We ran SevenNet-0 (machine-learned potential) on AlLuO3 (P3m1) and found that its volume is 12.4 Å³/atom.
We ran DFT-PBEsol on CsLaMoO5 (P4/nmm) (remark: without LO-TO splitting) and found that its top optical phonon is 869 cm-1.
We ran TPSS on SnSiGeO6 (P2) and found that its mean electron mass is 0.51 m_e.
When ordered Hf0.25Zr0.75O2 (P-4m2) (uniaxial [110] strain of -1%) is calculated with HSE06@PBE, the theoretical band gap is 6.18 eV.
When GeSi8Sn3 (Cm) (uniaxial [010] strain of -2%) is calculated with DFT-PBEsol, the lattice constant a is 15.05 Å, the lattice constant b is 3.950 Å, the lattice constant c is 9.717 Å, the density is 3.904 g/cm³, the mean distance to the nearest neighbour is 2.413 Å and the shortest distance from Sn to its first shell of neighbours is 2.532 Å.
When BiO6ScSn2 (Imm2) (-4.5% equibiaxial strain in (001)) is calculated with DFT-PBE, the longest distance from O to its first shell of neighbours is 2.232 Å and the strain normal to the (001) plane is 10.16 %.
When AgCu2MoTi (I4mm) is calculated with rev-vdW-DF2, the theoretical band gap is 0.00 eV.
When Fe2Ge2Nb (Pbcm) is calculated with DFT-PBE, the largest spin moment on one atom is 1.930 μB.
When 18R-zinc sulphide (+0.5% equibiaxial strain in (0001)) is calculated with PET-MAD-S 1.6 (machine-learned potential), the energy relative to the unstrained cell is 0.442 meV/atom and the mean in-plane stress, positive in tension is 0.736 GPa.
When ordered Na0.5Li0.5S (P63/mmc) is calculated with DFT (LDA), the lowest optical phonon at the zone centre (negative if imaginary) is -59.91 cm⁻¹.
We ran DFT-PBEsol on Na4SSe (P4/mmm) (-1% biaxial strain in the (001) plane) and found that its lattice constant a is 4.638 Å, its lattice constant c is 6.680 Å, its density is 2.346 g/cm³, its mean distance to the nearest neighbour is 2.839 Å, its shortest distance from Na to its first shell of neighbours is 2.829 Å and its longest distance from Na to its first shell of neighbours is 3.439 Å.
We ran GFN1-xTB (tight binding) on GeSi5N8 (I-4) (-1% biaxial strain in the (110) plane) (remark: doubtful) and found that its hole mass (harmonic mean over directions) is 2.548 m_e.
In experiments on RuS2 (pyrite type, Pa-3) at ambient pressure, a = 5.612 Å (X-ray diffraction). In experiments on RuS2 (pyrite, Pa-3) at ambient pressure, the density is 6.248 g/cm³ (298 K, X-ray diffraction). We ran DFT-r2SCAN on pyrite-type ruthenium disulphide (under an applied pressure of 9 GPa) and found that its lattice constant a is 5.549 Å, its density is 6.421 g/cm³, its mean distance to the nearest neighbour is 2.211 Å, its shortest distance from Ru to its first shell of neighbours is 2.325 Å, its longest distance from Ru to its first shell of neighbours is 2.325 Å and its change in volume is -4.336 %.
When AgCu2Sn (Fm-3m) (+3% equibiaxial strain in (111)) is calculated with DFT-PBE, the lattice constant a is 6.472 Å, the density is 8.680 g/cm³, the mean distance to the nearest neighbour is 2.705 Å, the shortest distance from Sn to its first shell of neighbours is 2.700 Å, the longest distance from Sn to its first shell of neighbours is 2.836 Å and the strain normal to the (111) plane is -1.936 %.
When Ag2Li (P6/mmm) is calculated with PET-OMat-S (machine-learned potential) (remark: without LO-TO splitting), the top optical phonon is 216 cm-1.
We ran PET-OMat-S (machine-learned potential) on ordered MgS0.5Se0.5 (F-43m) and found that its volume is 25.0 Å³/atom.